Calculated properties

Task: estimate the rev-vdW-DF2 result for substitutional Hf at the Sc site 2.6 Å below the Al/Sc-terminated Al3Sc(111) surface.
Answer: vertical offset of Hf above the highest atoms of the clean substrate -2.63 Å, distance of Hf from the ideal lattice position 0.04 Å, nearest Hf–Al separation 2.85 Å, net Bader charge of Hf 0.64 e and largest shift in a host atom's position 0.03 Å

Q: What does rev-vdW-DF2 give for Hf-doped Nb(110) (one substitutional dopant, site 2.2 Å below the surface)?
A: The vertical offset of Hf above the highest atoms of the clean substrate is -2.23 Å, the distance of Hf from the ideal lattice position is 0.02 Å, the nearest Hf–Nb separation is 2.87 Å, the net Bader charge of Hf is 0.72 e and the largest shift in a host atom's position is 0.11 Å.

Q: What does rev-vdW-DF2 give for one hafnium atom incorporated on the molybdenum sublattice of Mo3Si at 2.4 Å below the silicon-terminated (110) face?
A: The vertical offset of Hf above the highest atoms of the clean substrate is -2.34 Å, the distance of Hf from the ideal lattice position is 0.05 Å, the nearest Hf–Mo separation is 2.54 Å, the nearest Hf–Si separation is 2.61 Å, the net Bader charge of Hf is 1.09 e and the largest shift in a host atom's position is 0.13 Å.

Q: What does rev-vdW-DF2 give for hafnium incorporated at one Si lattice site 0.5 Å beneath the Si-terminated (112) surface of WSi2 (tetragonal)?
A: The vertical offset of Hf above the highest atoms of the clean substrate is -0.38 Å, the distance of Hf from the ideal lattice position is 0.41 Å, the nearest Hf–Si separation is 2.57 Å, the nearest Hf–W separation is 2.80 Å, the net Bader charge of Hf is 1.24 e and the largest shift in a host atom's position is 0.37 Å.

Q: What does rev-vdW-DF2 give for one Hf atom replacing one Si atom 4.2 Å under the Si-terminated (10-12) face of TaSi2?
A: The vertical offset of Hf above the highest atoms of the clean substrate is -4.01 Å, the distance of Hf from the ideal lattice position is 0.19 Å, the nearest Hf–Si separation is 2.70 Å, the nearest Hf–Ta separation is 2.78 Å, the net Bader charge of Hf is 1.05 e and the largest shift in a host atom's position is 0.34 Å.

Q: What does rev-vdW-DF2 give for Hf in place of one Al atom 2.8 Å below the Al-terminated RuAl(100) surface?
A: The vertical offset of Hf above the highest atoms of the clean substrate is -2.82 Å, the distance of Hf from the ideal lattice position is 0.00 Å, the nearest Hf–Ru separation is 2.64 Å, the nearest Hf–Al separation is 2.92 Å, the net Bader charge of Hf is 1.43 e and the largest shift in a host atom's position is 0.11 Å.

Task: estimate the rev-vdW-DF2 result for Hf in place of one Rh atom in the top plane of the Rh(110) surface.
Answer: vertical offset of Hf above the highest atoms of the clean substrate 0.12 Å, distance of Hf from the ideal lattice position 0.12 Å, nearest Hf–Rh separation 2.66 Å, net Bader charge of Hf 1.44 e and largest shift in a host atom's position 0.04 Å

Task: estimate the rev-vdW-DF2 result for one Hf atom replacing one Si atom 1.5 Å under the Si-terminated (111) face of CoSi2.
Answer: vertical offset of Hf above the highest atoms of the clean substrate -1.21 Å, distance of Hf from the ideal lattice position 0.26 Å, nearest Hf–Co separation 2.44 Å, nearest Hf–Si separation 2.66 Å, net Bader charge of Hf 1.35 e and largest shift in a host atom's position 0.44 Å

Q: What does rev-vdW-DF2 give for Hf in place of one W atom 4.4 Å below the W(110) surface?
A: The vertical offset of Hf above the highest atoms of the clean substrate is -4.41 Å, the distance of Hf from the ideal lattice position is 0.01 Å, the nearest Hf–W separation is 2.78 Å, the net Bader charge of Hf is 1.11 e and the largest shift in a host atom's position is 0.05 Å.

Q: What does rev-vdW-DF2 give for Hf in place of one Al atom in the top plane of the Al/Ni-terminated NiAl(110) surface?
A: The vertical offset of Hf above the highest atoms of the clean substrate is 0.17 Å, the distance of Hf from the ideal lattice position is 0.17 Å, the nearest Hf–Ni separation is 2.58 Å, the nearest Hf–Al separation is 2.94 Å, the net Bader charge of Hf is 1.28 e and the largest shift in a host atom's position is 0.09 Å.

Task: estimate the rev-vdW-DF2 result for Hf in place of one Pt atom in the top plane of the Pt(111) surface.
Answer: vertical offset of Hf above the highest atoms of the clean substrate 0.01 Å, distance of Hf from the ideal lattice position 0.01 Å, nearest Hf–Pt separation 2.76 Å, net Bader charge of Hf 1.77 e and largest shift in a host atom's position 0.07 Å

Q: What does rev-vdW-DF2 give for Hf in place of one Co atom 0.1 Å below the Co/Si-terminated CoSi(100) surface?
A: The vertical offset of Hf above the highest atoms of the clean substrate is 0.60 Å, the distance of Hf from the ideal lattice position is 0.67 Å, the nearest Hf–Si separation is 2.58 Å, the nearest Hf–Co separation is 2.81 Å, the net Bader charge of Hf is 1.20 e and the largest shift in a host atom's position is 0.26 Å.

Q: What does rev-vdW-DF2 give for Hf-doped Cu(110) (one substitutional dopant, site 2.5 Å below the surface)?
A: The vertical offset of Hf above the highest atoms of the clean substrate is -2.35 Å, the distance of Hf from the ideal lattice position is 0.12 Å, the nearest Hf–Cu separation is 2.55 Å, the net Bader charge of Hf is 1.37 e and the largest shift in a host atom's position is 0.20 Å.

Task: estimate the rev-vdW-DF2 result for Hf_Ti in TiSi2(111) (C54 phase, Si-terminated, site depth 1.0 Å) (axes a < b < c) (remark: the clean surface is partly reconstructed).
Answer: vertical offset of Hf above the highest atoms of the clean substrate -0.85 Å, distance of Hf from the ideal lattice position 0.13 Å, nearest Hf–Si separation 2.57 Å, net Bader charge of Hf 1.20 e and largest shift in a host atom's position 0.18 Å

Task: estimate the rev-vdW-DF2 result for Hf in place of one Si atom 1.4 Å below the Si-terminated MnP-type RhSi(011) surface (axes b < a < c) (remark: a whole plane shifted sideways, so it may depend on the slab's size).
Answer: vertical offset of Hf above the highest atoms of the clean substrate -1.52 Å, distance of Hf from the ideal lattice position 0.57 Å, nearest Hf–Rh separation 2.54 Å, nearest Hf–Si separation 2.79 Å, net Bader charge of Hf 1.54 e and largest shift in a host atom's position 0.61 Å

Q: What does rev-vdW-DF2 give for Hf in place of one Si atom 1.5 Å below the Si-terminated IrSi(011) surface (axes b < a < c) (remark: a whole plane shifted sideways, so it may depend on the slab's size)?
A: The vertical offset of Hf above the highest atoms of the clean substrate is -1.67 Å, the distance of Hf from the ideal lattice position is 0.60 Å, the nearest Hf–Ir separation is 2.57 Å, the nearest Hf–Si separation is 2.80 Å, the net Bader charge of Hf is 1.62 e and the largest shift in a host atom's position is 0.68 Å.

Task: estimate the rev-vdW-DF2 result for Hf-doped Ti(0001) (one substitutional dopant, site 4.5 Å below the surface) (remark: magnetic, but relaxed without spin).
Answer: vertical offset of Hf above the highest atoms of the clean substrate -4.49 Å, distance of Hf from the ideal lattice position 0.03 Å, nearest Hf–Ti separation 2.91 Å, net Bader charge of Hf -0.74 e and largest shift in a host atom's position 0.10 Å

Task: estimate the rev-vdW-DF2 result for Hf in place of one Si atom in the top plane of the Ru/Si-terminated CsCl-type RuSi(110) surface.
Answer: vertical offset of Hf above the highest atoms of the clean substrate 0.19 Å, distance of Hf from the ideal lattice position 0.19 Å, nearest Hf–Ru separation 2.68 Å, nearest Hf–Si separation 2.89 Å, net Bader charge of Hf 1.42 e and largest shift in a host atom's position 0.16 Å

Q: What does rev-vdW-DF2 give for Hf in place of one Ti atom 4.2 Å below the Al-terminated γ-TiAl(110) surface (indices of the four-atom cell)?
A: The vertical offset of Hf above the highest atoms of the clean substrate is -4.12 Å, the distance of Hf from the ideal lattice position is 0.03 Å, the nearest Hf–Ti separation is 2.84 Å, the nearest Hf–Al separation is 2.87 Å, the net Bader charge of Hf is 0.33 e and the largest shift in a host atom's position is 0.09 Å.

Q: What does rev-vdW-DF2 give for substitutional Hf at the Co site 4.1 Å below the Al/Co-terminated CoAl(110) surface?
A: The vertical offset of Hf above the highest atoms of the clean substrate is -3.98 Å, the distance of Hf from the ideal lattice position is 0.16 Å, the nearest Hf–Al separation is 2.62 Å, the nearest Hf–Co separation is 2.66 Å, the net Bader charge of Hf is 0.79 e and the largest shift in a host atom's position is 0.34 Å.

Task: estimate the rev-vdW-DF2 result for one Hf atom replacing one Si atom 4.1 Å under the Si-terminated (10-12) face of NbSi2.
Answer: vertical offset of Hf above the highest atoms of the clean substrate -4.01 Å, distance of Hf from the ideal lattice position 0.16 Å, nearest Hf–Si separation 2.71 Å, nearest Hf–Nb separation 2.79 Å, net Bader charge of Hf 1.06 e and largest shift in a host atom's position 0.32 Å